When AgSH in P213 is calculated with DFT-r2SCAN, the density is 3.69 g/cm³, the energy above competing phases is 42 meV/atom and the cohesive energy is 2.82 eV/atom.

We ran r²SCAN+rVV10 on S in R-3 and found that its magnetic moment is 0.00 μB/atom.

We ran DFT-HSE06 on monoclinic Be₃H₄F₂ in C2 and found that its calculated band gap is 7.27 eV.

We ran DFT-r2SCAN on tetragonal NiCuBeSi in P4/nmm and found that its formation energy is -0.27 eV/atom.